Formula & Case & Theory & Remark & Lower end of the band's harmonic frequency range [cm⁻¹] & Maximum harmonic wavenumber among the band's modes [cm⁻¹] & Harmonic infrared absorption frequency for surface-normal polarisation [cm⁻¹] & Band position (harmonic, electric vector parallel to the surface) [cm⁻¹] \\
\hline
low-cristobalite SiO$_2$(101) (single-silanol coverage: 4.9 nm⁻²) & band of the antisymmetric deformation of CH3 bonded to C (2 modes per cell) at the reacting site after the step O-H* + Hf(MeCp)2Me(OMe) → O-Hf(MeCp)Me(OMe)* + MeCpH, slab model with a cell area of 1.6 nm² & r2SCAN+rVV10 & such values missed their lab check in r2SCAN+rVV10; the product may have lower forms & 1470 & 1493 & 1480 & 1485 \\